Calculated properties

Q: What does PBEsol + harmonic transition-state theory on rescaled r²SCAN geometries and vibrations give for P migration by the interstitial mechanism in Cu (Fm-3m) (under 1 bar each of PH3 and H2, as if the solution stayed dilute and no compound formed) (remark: not checked against measurements)?
A: The log10 of the permeability in atoms/(m s) (100 °C) is -15.5, the log10 of the permeability in atoms/(m s) (400 °C) is 1.9 and the log10 of the permeability in atoms/(m s) (800 °C) is 10.2.

Task: estimate the r²SCAN+rVV10 + harmonic transition-state theory on rescaled r²SCAN geometries and vibrations result for interstitial Br (Brᵢ) diffusion in Ru (P6₃/mmc, hexagonal) (in the fastest direction, within the (001) plane, under 1 bar of Br2, as if the solution stayed dilute and no compound formed) (remark: not checked against measurements; the small cell strains the interstitial, raising its energy; the small cell strains the saddle, raising its energy).
Answer: log10 of the permeability in atoms/(m s) (100 °C) -120.1, log10 of the permeability in atoms/(m s) (400 °C) -58.9 and log10 of the permeability in atoms/(m s) (800 °C) -30.5

Q: What does PBEsol + harmonic transition-state theory on rescaled r²SCAN geometries and vibrations give for He migration by the interstitial mechanism in Ir (Fm-3m) (under 1 bar of He, as if the solution stayed dilute and no compound formed) (remark: not checked against measurements)?
A: The log10 of the permeability in atoms/(m s) (100 °C) is -75.0, the log10 of the permeability in atoms/(m s) (400 °C) is -34.2 and the log10 of the permeability in atoms/(m s) (800 °C) is -15.4.

Q: What does r²SCAN+rVV10 + harmonic transition-state theory on rescaled r²SCAN geometries and vibrations give for interstitial S (Sᵢ) diffusion in Pd (Fm3̄m, cubic) (under 1 bar of S2, as if the solution stayed dilute and no compound formed) (remark: not checked against measurements; run without spin, though r2SCAN would give the crystal moments; beyond the dilute limit, so only a formal value)?
A: The log10 of the permeability in atoms/(m s) (100 °C) is 9.5 and the log10 of the permeability in atoms/(m s) (400 °C) is 13.1.

Q: What does r²SCAN+rVV10 + harmonic transition-state theory on rescaled r²SCAN geometries and vibrations give for interstitial F (Fᵢ) diffusion in Ta₂N (P3̄1m, trigonal) (in the fastest direction, within the (001) plane, under 1 bar of F2, as if the solution stayed dilute and no compound formed) (remark: not checked against measurements; reaching this path from the most stable site may cost more)?
A: The log10 of the permeability in atoms/(m s) (800 °C) is 15.4.

Q: What does r²SCAN + harmonic transition-state theory give for Cl migration by the interstitial mechanism in OsAl (Pm-3m) (under 1 bar each of HCl and H2, as if the solution stayed dilute and no compound formed) (remark: not checked against measurements; the small cell strains the saddle, raising its energy; the barrier differs much at the rougher settings that chose the path)?
A: The log10 of the permeability in atoms/(m s) (100 °C) is -91.0, the log10 of the permeability in atoms/(m s) (400 °C) is -42.8 and the log10 of the permeability in atoms/(m s) (800 °C) is -20.3.

Task: estimate the r²SCAN + harmonic transition-state theory result for interstitial O (Oᵢ) diffusion in TiSi₂ (Cmcm, orthorhombic) (in the fastest direction, along [001], under 1 bar each of H2O and H2, as if the solution stayed dilute and no compound formed) (remark: not checked against measurements; reaching this path from the most stable site may cost more).
Answer: log10 of the permeability in atoms/(m s) (100 °C) -11.3, log10 of the permeability in atoms/(m s) (400 °C) 2.7 and log10 of the permeability in atoms/(m s) (800 °C) 9.3

Q: What does r²SCAN + harmonic transition-state theory give for interstitial F (Fᵢ) diffusion in Ag (Fm3̄m, cubic) (under 1 bar each of HF and H2, as if the solution stayed dilute and no compound formed) (remark: not checked against measurements)?
A: The log10 of the permeability in atoms/(m s) (100 °C) is -6.7, the log10 of the permeability in atoms/(m s) (400 °C) is 4.3 and the log10 of the permeability in atoms/(m s) (800 °C) is 9.5.

Q: What does RPBE + harmonic transition-state theory give for interstitial F (Fᵢ) diffusion in Ni (Fm3̄m, cubic) (ferromagnetic, under 1 bar of F2, as if the solution stayed dilute and no compound formed) (remark: not checked against measurements)?
A: The log10 of the permeability in atoms/(m s) (100 °C) is -10.7, the log10 of the permeability in atoms/(m s) (400 °C) is 2.2 and the log10 of the permeability in atoms/(m s) (800 °C) is 8.3.

Task: estimate the r²SCAN+rVV10 + harmonic transition-state theory on rescaled r²SCAN geometries and vibrations result for interstitial F (Fᵢ) diffusion in ZrN (Fm3̄m, cubic) (under 1 bar of F2, as if the solution stayed dilute and no compound formed) (remark: not checked against measurements).
Answer: log10 of the permeability in atoms/(m s) (400 °C) 6.2 and log10 of the permeability in atoms/(m s) (800 °C) 10.6

Q: What does PBEsol + harmonic transition-state theory on rescaled r²SCAN geometries and vibrations give for interstitial O (Oᵢ) diffusion in Ni₃Si (Pm3̄m, cubic) (under 1 bar each of H2O and H2, as if the solution stayed dilute and no compound formed) (remark: not checked against measurements)?
A: The log10 of the permeability in atoms/(m s) (100 °C) is -36.3, the log10 of the permeability in atoms/(m s) (400 °C) is -10.9 and the log10 of the permeability in atoms/(m s) (800 °C) is 1.0.

Task: estimate the RPBE + harmonic transition-state theory on rescaled r²SCAN geometries and vibrations result for interstitial B (Bᵢ) diffusion in RhSi (Pnma, orthorhombic) (in the fastest direction, along [100], under 1 bar each of B2H6 and H2, as if the solution stayed dilute and no compound formed) (remark: not checked against measurements).
Answer: log10 of the permeability in atoms/(m s) (100 °C) -1.4 and log10 of the permeability in atoms/(m s) (400 °C) 11.5

Task: estimate the RPBE + harmonic transition-state theory on rescaled r²SCAN geometries and vibrations result for interstitial F (Fᵢ) diffusion in HfN (Fm3̄m, cubic) (under 1 bar each of HF and H2, as if the solution stayed dilute and no compound formed) (remark: not checked against measurements).
Answer: log10 of the permeability in atoms/(m s) (100 °C) -49.7, log10 of the permeability in atoms/(m s) (400 °C) -19.7 and log10 of the permeability in atoms/(m s) (800 °C) -5.8

Task: estimate the PBEsol + harmonic transition-state theory on rescaled RPBE geometries and vibrations result for interstitial H (Hᵢ) diffusion in Co (P6₃/mmc, hexagonal) (ferromagnetic, no tunneling, in the fastest direction, nearly isotropic, under 1 bar of H2, as if the solution stayed dilute and no compound formed) (remark: the same calculation in RPBE missed its lab check on activation energies; beyond the dilute limit, so only a formal value).
Answer: log10 of the permeability in atoms/(m s) (100 °C) 12.5

Task: estimate the r²SCAN + harmonic transition-state theory result for C migration by the interstitial mechanism in PtAl2 (Fm-3m) (under 1 bar each of CH4 and H2, as if the solution stayed dilute and no compound formed) (remark: not checked against measurements; a lower, broken-up form of the interstitial isn't counted).
Answer: log10 of the permeability in atoms/(m s) (100 °C) -35.7, log10 of the permeability in atoms/(m s) (400 °C) -7.3 and log10 of the permeability in atoms/(m s) (800 °C) 6.1

Task: estimate the r²SCAN+rVV10 + harmonic transition-state theory on rescaled r²SCAN geometries and vibrations result for interstitial N (Nᵢ) diffusion in CuAl₂ (I4/mcm, tetragonal) (in the fastest direction, along [001], under 1 bar each of NH3 and H2, as if the solution stayed dilute and no compound formed) (remark: not checked against measurements; beyond the dilute limit, so only a formal value).
Answer: log10 of the permeability in atoms/(m s) (100 °C) 11.8, log10 of the permeability in atoms/(m s) (400 °C) 17.2 and log10 of the permeability in atoms/(m s) (800 °C) 19.8

Q: What does PBEsol + harmonic transition-state theory on rescaled r²SCAN geometries and vibrations give for interstitial F (Fᵢ) diffusion in IrAl (Pm3̄m, cubic) (under 1 bar each of HF and H2, as if the solution stayed dilute and no compound formed) (remark: not checked against measurements; the real crystal is probably full of vacancies, unlike this ideal one)?
A: The log10 of the permeability in atoms/(m s) (100 °C) is -50.8, the log10 of the permeability in atoms/(m s) (400 °C) is -20.2 and the log10 of the permeability in atoms/(m s) (800 °C) is -5.9.

Task: estimate the RPBE + harmonic transition-state theory on rescaled r²SCAN geometries and vibrations result for interstitial N (Nᵢ) diffusion in NiAl (Pm3̄m, cubic) (under 1 bar each of NH3 and H2, as if the solution stayed dilute and no compound formed) (remark: not checked against measurements).
Answer: log10 of the permeability in atoms/(m s) (100 °C) -12.7, log10 of the permeability in atoms/(m s) (400 °C) 3.6 and log10 of the permeability in atoms/(m s) (800 °C) 11.3

Task: estimate the PBEsol + harmonic transition-state theory on rescaled r²SCAN geometries and vibrations result for interstitial F (Fᵢ) diffusion in Ru₂Al₃ (I4/mmm, tetragonal) (in the fastest direction, within the (001) plane, under 1 bar of F2, as if the solution stayed dilute and no compound formed) (remark: not checked against measurements; the barrier differs much at the rougher settings that chose the path).
Answer: log10 of the permeability in atoms/(m s) (400 °C) 14.8 and log10 of the permeability in atoms/(m s) (800 °C) 16.0

Q: What does PBEsol + harmonic transition-state theory on rescaled r²SCAN geometries and vibrations give for interstitial N (Nᵢ) diffusion in TiAl₃ (I4/mmm, tetragonal) (in the fastest direction, within the (001) plane, under 1 bar each of NH3 and H2, as if the solution stayed dilute and no compound formed) (remark: not checked against measurements; beyond the dilute limit, so only a formal value)?
A: The log10 of the permeability in atoms/(m s) (100 °C) is 5.6, the log10 of the permeability in atoms/(m s) (400 °C) is 13.8 and the log10 of the permeability in atoms/(m s) (800 °C) is 17.8.

Q: What does RPBE + harmonic transition-state theory on rescaled r²SCAN geometries and vibrations give for interstitial I (Iᵢ) diffusion in Al₃Sc (Pm3̄m, cubic) (at rest I takes a site of Al and pushes that atom out, under 1 bar of I2, as if the solution stayed dilute and no compound formed) (remark: not checked against measurements; the small cell strains the interstitial, raising its energy; the small cell strains the saddle, raising its energy)?
A: The log10 of the permeability in atoms/(m s) (100 °C) is -72.0, the log10 of the permeability in atoms/(m s) (400 °C) is -32.1 and the log10 of the permeability in atoms/(m s) (800 °C) is -13.6.

Task: estimate the r²SCAN + harmonic transition-state theory result for interstitial C (Cᵢ) diffusion in V (Im3̄m, cubic) (under 1 bar each of CH4 and H2, as if the solution stayed dilute and no compound formed) (remark: this method missed its lab check on diffusivities; run without spin, though r2SCAN would give the crystal moments; beyond the dilute limit, so only a formal value).
Answer: log10 of the permeability in atoms/(m s) (100 °C) 16.8, log10 of the permeability in atoms/(m s) (400 °C) 21.7 and log10 of the permeability in atoms/(m s) (800 °C) 24.2

Task: estimate the RPBE + harmonic transition-state theory on rescaled r²SCAN geometries and vibrations result for interstitial N (Nᵢ) diffusion in IrSi (Pnma, orthorhombic) (in the fastest direction, along [010], under 1 bar each of NH3 and H2, as if the solution stayed dilute and no compound formed) (remark: not checked against measurements; reaching this path from the most stable site may cost more).
Answer: log10 of the permeability in atoms/(m s) (100 °C) -27.3, log10 of the permeability in atoms/(m s) (400 °C) -4.7 and log10 of the permeability in atoms/(m s) (800 °C) 5.9

Task: estimate the r²SCAN+rVV10 + harmonic transition-state theory on rescaled r²SCAN geometries and vibrations result for F migration by the interstitial mechanism in RuAl (Pm-3m) (under 1 bar each of HF and H2, as if the solution stayed dilute and no compound formed) (remark: not checked against measurements; rough, as the barrier is comparable to kT).
Answer: log10 of the permeability in atoms/(m s) (100 °C) -32.5, log10 of the permeability in atoms/(m s) (400 °C) -10.1 and log10 of the permeability in atoms/(m s) (800 °C) 0.4